Simulation summary

According to LAK on r²SCAN geometries, an O atom (bonded to 1 In, 1 Ga and 2 Zn; 3.07 Å from the defect) at an O vacancy with one H 2.2 Å away (charge -1; as H on metal; the missing O was bonded to 2 In and 1 Ga; the metals nearest to the vacant site are In at 1.4 Å, In at 1.9 Å, Ga at 2.9 Å, Zn at 3.0 Å and Ga at 3.1 Å) in underdense amorphous InGaZnO4 of density 5.53 g/cm³ (remark: such values missed their lab check; a learned potential made the glass; it may ionize in a larger cell; metals trap two of the electrons, and in HSE06 such forms are almost never as stable as charge +1) has a NQCC C_Q for ¹⁷O of -2.68 MHz. According to DFT (r2SCAN), an O atom (bonded to 1 In and 3 Zn; 3.24 Å from the defect) at interstitial H (charge -1; as H on metal; nearest metals Zn at 1.8 Å, In at 1.9 Å, In at 2.3 Å, Zn at 2.8 Å and Zn at 3.2 Å) in amorphous indium zinc oxide with an atomic In:Zn ratio of 1:2 (remark: such values missed their lab check; a learned potential made the glass; usually not the lowest form at this charge; includes a lasting rearrangement of the glass) has a NQCC C_Q for ¹⁷O of -1.34 MHz and an EFG asymmetry parameter η of 0.60. At the DFT (r2SCAN) level, an O atom (bonded to 2 Ga and 2 Zn; 2.98 Å from the defect) at an O vacancy (charge +2; the missing O was bonded to 2 Ga and 1 Zn; nearest metals Zn at 2.0 Å, Ga at 2.4 Å, Ga at 3.0 Å, Zn at 3.5 Å and In at 3.6 Å) in amorphous phase of In-Ga-Zn-O with 1:4:1 cation stoichiometry (remark: such values missed their lab check; a learned potential made the glass) shows a NQCC C_Q for ¹⁷O of 3.19 MHz and an EFG asymmetry parameter η of 0.81. According to DFT (r2SCAN), an O atom (of a hydroxyl; neighbours Ga at 1.90 Å (which has 5 O), Zn at 2.02 Å (4 O); H at 0.973 Å; 0.97 Å from the defect) at interstitial H (charge +1; as a hydroxyl; nearest metals Ga at 2.4 Å, Ga at 2.4 Å, Zn at 2.5 Å, Zn at 2.6 Å and Zn at 2.9 Å) in amorphous gallium zinc oxide with an atomic Ga:Zn ratio of 1:1 (remark: such values missed their lab check; a learned potential made the glass) has a NQCC C_Q for ¹⁷O of -5.57 MHz and an EFG asymmetry parameter η of 0.84.